{"formula": "amorphous In-Ga-Zn oxide (In:Ga:Zn = 3:1:1)", "case": "O atom (neighbours Ga at 1.82 Å (which has 4 O), In at 2.07 Å (5 O), In at 2.09 Å (6 O)), defect-free, quenched sample 4, 1 eV broadening, energy scale calibrated to ZnO's measured peak", "xc": "r²SCAN with half a core hole", "remark": "not checked against measurements; a learned potential made the glass", "peak cross-section of the O K-edge absorption (1st of 4 peaks) [Mb]": 0.98, "peak cross-section of the O K-edge absorption (2nd of 4 peaks) [Mb]": 0.92, "peak cross-section of the O K-edge absorption (3rd of 4 peaks) [Mb]": 0.86, "peak cross-section of the O K-edge absorption (4th of 4 peaks) [Mb]": 0.49}